Calculated properties

| Formula | Case | Method | Remark | O K-edge XAS peak cross-section (1st of 4 peaks) [Mb] | X-ray absorption cross-section σ at the 2nd of 4 O K-edge peaks [Mb] | Photoabsorption cross-section σ at the 3rd of 4 O K-edge peaks [Mb] | Oxygen K-edge X-ray absorption cross section at peak 4 of 4 [Mb] |
|---|---|---|---|---|---|---|---|
| low-density amorphous structure of InGaZnO4 at 4.75 grams per cubic centimetre | O atom (neighbours Ga at 1.79 Å (which has 4 O), In at 2.09 Å (5 O), In at 2.21 Å (4 O); 2.82 Å from the defect) at an O vacancy (charge 0; the missing O was bonded to 1 In, 1 Ga and 1 Zn; nearest metals In at 1.5 Å, Zn at 1.7 Å, Ga at 2.7 Å, Zn at 2.9 Å and Zn at 3.5 Å), broadening = 1 eV, energy calibrated to expt. ZnO peak | r2SCAN with a full core hole | not checked against measurements; a learned potential made the glass; includes a lasting rearrangement of the glass | 0.88 | 0.88 | 0.75 | 0.52 |